GaMo2Nb6 in P-3m1, No. 164 by DFT-r2SCAN -> 4p-projected electron count per Ga site in the occupied bands 2.3, Ga 4p-band center vs. EF (occupied states) -2.93 eV
BaLa2Pt9 in R-3m by DFT-r2SCAN -> 5p-projected electron count per Ba site in the occupied bands 5.9, Ba 5p-band center vs. EF (occupied states) -13.03 eV, 5d-projected electron count per La site in the occupied bands 2.1, La 5d-band center vs. EF (occupied states) -3.50 eV, 4f-projected electron count per La site in the occupied bands 0.2, La 4f-band center vs. EF (occupied states) -2.57 eV
Pd2V2C in R-3m, No. 166 by DFT-r2SCAN -> 3d-projected electron count per V site in the occupied bands 3.8, V 3d-band center vs. EF (occupied states) -2.86 eV, 4d-projected electron count per Pd site in the occupied bands 9.3, Pd 4d-band center vs. EF (occupied states) -3.12 eV, 2p-projected electron count per C site in the occupied bands 3.3, C 2p-band center vs. EF (occupied states) -4.91 eV
Sn4PdIr3Ca2 in P-4m2, No. 115 by DFT-r2SCAN -> 5p-projected electron count per Sn site in the occupied bands 2.9, Sn 5p-band center vs. EF (occupied states) -3.53 eV
Ga3Cu2NiZr2Sc in Amm2, No. 38 by DFT-r2SCAN -> 3d-projected electron count per Sc site in the occupied bands 1.8, Sc 3d-band center vs. EF (occupied states) -1.83 eV, 4d-projected electron count per Zr site in the occupied bands 3.1, Zr 4d-band center vs. EF (occupied states) -1.97 eV, 3d-projected electron count per Ni site in the occupied bands 8.8, Ni 3d-band center vs. EF (occupied states) -2.12 eV
Pa2O4F in R-3m by DFT-r2SCAN -> 6d-projected electron count per Pa site in the occupied bands 1.4, Pa 6d-band center vs. EF (occupied states) -6.79 eV, 5f-projected electron count per Pa site in the occupied bands 1.6, Pa 5f-band center vs. EF (occupied states) -3.89 eV, 2p-projected electron count per O site in the occupied bands 4.6, O 2p-band center vs. EF (occupied states) -5.53 eV
Rh2Ca8Sr in C2/m, No. 12 by DFT-r2SCAN -> 4d-projected electron count per Rh site in the occupied bands 9.1, Rh 4d-band center vs. EF (occupied states) -1.91 eV
AlTiZr in P63/mmc, No. 194 by DFT-r2SCAN -> 4d-projected electron count per Zr site in the occupied bands 3.2, Zr 4d-band center vs. EF (occupied states) -1.52 eV, 3d-projected electron count per Ti site in the occupied bands 2.9, Ti 3d-band center vs. EF (occupied states) -1.13 eV, 3p-projected electron count per Al site in the occupied bands 2.5, Al 3p-band center vs. EF (occupied states) -2.06 eV